DFT results

- Ta2Nb7 [C2/m], -2% biaxial strain in the (100) plane: HSE12s average volume per atom 17.7 Å3/atom